formula, case, theory, remark, result
a free-standing (111) film of 5 cation layers cut from monoclinic (P21/c) Hf0.5Zr0.5O2, "Hf and Zr in alternate planes, at -3% biaxial strain, bare", r²SCAN+rVV10, not checked against measurements, average metal–oxygen bond distance for O bonded to 2 cations on the side with the lower vacuum level 2.00 Å; average QTAIM atomic charge of O coordinated to 2 cations at the surface with the lower vacuum level -1.27 e; average metal–oxygen bond distance for O bonded to 3 cations on the side with the lower vacuum level 2.13 Å; average QTAIM atomic charge of O coordinated to 3 cations at the surface with the lower vacuum level -1.33 e; average metal–oxygen bond distance for O bonded to 4 cations on the side with the lower vacuum level 2.19 Å; average QTAIM atomic charge of O coordinated to 4 cations at the surface with the lower vacuum level -1.34 e
unsupported 8-cation-layer (101) slab cleaved from ferroelectric o-ZrO2 (Pca21), "biaxially strained by -1.5%, bare surfaces, polar axis [001], surface polarity assigned as cut", r²SCAN+rVV10, "not checked against measurements; the film left that phase as it relaxed, and what it became depends on the search", average metal–oxygen bond distance for O bonded to 2 cations at the negatively poled surface 2.05 Å; average partial charge (Bader) of O with cation coordination number 2 at the negative polar surface -1.27 e; average metal–oxygen bond distance for O bonded to 3 cations at the negatively poled surface 2.12 Å; average partial charge (Bader) of O with cation coordination number 3 at the negative polar surface -1.31 e
a free-standing (210) film of 7 cation layers cut from antipolar orthorhombic (Pbca) HfO2, "indexed on a 10.0 × 5.2 × 5.0 Å cell, bare", r²SCAN+rVV10, not checked against measurements, average bond length d_avg of O coordinated to 2 metal atoms at the surface with higher E_vac 2.00 Å; mean Bader charge q_B of oxygen with 2 cation neighbours at the face where the vacuum level is higher -1.27 e; average bond length d_avg of O coordinated to 3 metal atoms at the surface with higher E_vac 2.15 Å; mean Bader charge q_B of oxygen with 3 cation neighbours at the face where the vacuum level is higher -1.32 e
free-standing slab model of the anatase (I41/amd) TiO2 (101) surface containing 2 cation layers, adsorbate-free, r²SCAN+rVV10, not checked against measurements, average metal–oxygen bond distance for surface O bonded to 2 cations 1.82 Å; mean Bader charge of 2-coordinate oxygen at the surface -1.02 e; average metal–oxygen bond distance for surface O bonded to 3 cations 1.96 Å; mean Bader charge of 3-coordinate oxygen at the surface -1.21 e
free-standing α-PbO2-type (Pbcn) GeO2(001) slab with 2 cation layers, "Miller indices referred to a 4.3 × 5.3 × 4.8 Å cell, clean surface", r²SCAN+rVV10, "not checked against measurements; the film left that phase as it relaxed, and what it became depends on the search", average metal–oxygen bond distance for surface O bonded to 2 cations 1.76 Å; mean Bader charge of 2-coordinate oxygen at the surface -1.24 e
"4-cation-layer α-Al2O3(10-10) slab (corundum, R-3c) in vacuum", "Miller indices referred to a 4.8 × 4.8 × 13.0 Å cell, clean surface", r²SCAN+rVV10, "not checked against measurements; the film left that phase as it relaxed, and what it became depends on the search", average metal–oxygen bond distance for surface O bonded to 2 cations 1.75 Å; mean Bader charge of 2-coordinate oxygen at the surface -1.63 e; average metal–oxygen bond distance for surface O bonded to 3 cations 1.85 Å; mean Bader charge of 3-coordinate oxygen at the surface -1.67 e